Computed values

Formula & System & Functional & Remark & Stable charge state throughout the Si band gap [e] \\
\hline
interstitial O near the interface of nitrided SiO2 on Si(110) & 9.4 Å into the Si from interface 2, bonded to 2 Si at charge 0 & HSE06 & one site in one model; shallow levels aren't counted & 0.00 \\